First-principles data

Formula & Symmetry & System & experiment & Method & Remark & Result \\
\hline
zinc-blende BP & F-43m & - & formation enthalpy = -27.6 kcal/mol (cubic, 298 K) & GGA-PBE & - & E_form -0.4 eV atom⁻¹ \\
SiGe & Ama2, no. 40 & (100) slab, H-terminated 5.9 Å slab & - & r2SCAN meta-GGA & - & ionization potential (IP) 4.8 eV \\
In2PBr & Pmn21, no. 31 & - & - & HSE06@PBE & - & computed lowest direct bandgap 1.716 eV \\
GeSi3 & Pmm2, no. 25 & Ga_Si (site 6 of 6), 5.56% Ga-doped & - & DFT-LDA & - & computed widest DOS gap near the Fermi level EF 0.240 eV; computed E_gap (HOMO-LUMO) 0.000 eV \\
VHf2Se6 & C2/m, no. 12 & - & - & PBE+D3(BJ) & - & average interlayer distance d 6.026 Å \\
Cd5S2Se2Te & Imm2, no. 44 & (100) slab, 4.3-Å-thick slab & - & r2SCAN meta-GGA & doubtful: it includes the strain energy of another functional's geometry & surface formation energy 0.3 J/m^2 \\
Pt2GeSi & - & (100)-cut slab, film thickness ca. 8 Å, Miller indices {110} in the underlying tetragonal lattice, Pd substitution at the outermost Ge positions & - & PW91 & - & density of states within about 0.2 eV of the Fermi energy 0.614 states/eV per atom \\
Al2MnMo3 & P4mm, no. 99 & - & - & MACE-MPA-0 (machine-learned potential) & - & B0 180 GPa \\
CrB & Cmcm & (001) surface, 8.7 Å film & bulk CrB (orthorhombic, Bf type, Cmcm): band gap = 0 eV (metallic, no gap) & r2SCAN meta-GGA & doubtful & computed band gap Eg 0.0 eV \\
HfSiC2 & P3m1 & (11-20) surface, 5.0 Å film & - & GGA-PBEsol & - & WF 3.8 eV \\
InGa2Al2As5 & Imm2 & (010) surface, 4.0 Å film & - & TPSS & - & computed lowest direct bandgap 1.532 eV \\
CdZnLi2As2 & P-4m2, no. 115 & - & - & PET-OMAD-S (machine-learned potential) & - & atomic volume 19 Å^3/atom \\
TiSi2 & - & (001) film, about 11 Å thick & - & GGA-PBEsol & - & WF 3.8 eV \\
RuMoN2 & P63/mmc, no. 194 & (11-20) slab, 4.3-Å-thick slab & - & GGA-PBEsol & - & density of states within about 0.2 eV of the Fermi energy 0.789 states/eV per atom \\
HfSe2 & P21/c, no. 14 & (001) slab, 6.5-Å-thick slab & - & r2SCAN meta-GGA & - & ionization potential (IP) 6.3 eV \\
SnCd6Sb & P4/mmm, no. 123 & Pb_Sn, 1 of 4 replaced & - & r2SCAN+rVV10 & doubtful: it includes the strain energy of another functional's geometry & substitution energy E_sub 0.0 eV \\
Al2GaIn3P6 & P-4m2, no. 115 & neutral In_Al, calculated in a cell of 24 atoms & - & HSE06 hybrid DFT & - & computed widest DOS gap near the Fermi level EF 2.039 eV; computed E_gap (HOMO-LUMO) 2.039 eV \\
RbO3Cl & R3m & neutral Rb vacancy, 35-atom cell & - & AM05 & - & net spin magnetic moment per cell 0.931 μB; maximum local spin moment 0.031 μB \\
Ge4TeS3 & Pm-3m, no. 221 & - & - & HSE06 hybrid DFT & doubtful: it includes the strain energy of another functional's geometry & excess enthalpy over a mechanical mixture of Fm-3m GeS and Fm-3m GeTe 98.58 meV per atom \\
As4S3Se3 & - & neutral V_S (site 2 of 3) in a sheet, calculated in a cell of 30 atoms & - & HSE06 hybrid DFT & - & computed widest DOS gap near the Fermi level EF 1.370 eV; computed E_gap (HOMO-LUMO) 1.370 eV \\
PdNi3Ge2Si2 & Pm, no. 6 & - & - & GGA-PBEsol & - & density ρ 7.621 g/cm³; mean nearest-neighbour distance 2.333 Å; cell parameter a 5.338 Å; b-axis length 3.413 Å; c lattice constant 5.788 Å; lattice angle β of the conventional cell 90.07 degrees \\
InGaNSb & P3m1 & - & - & GGA-PBE & - & density of states within about 0.2 eV of the Fermi energy 0.216 states/eV per atom; mean magnitude of the group velocity on the Fermi surface 4.073 10⁵ m/s \\
A-type Y2O3 & P-3m1 & neutral Y interstitial, 30-atom cell & - & GGA-PBEsol & - & largest displacement of a host atom 0.286 Å \\
alpha-AlH3 & - & (11-20) slab, 4.5-Å-thick slab & - & HSE06@PBE & - & E_vac − E_CBM 3.0 eV \\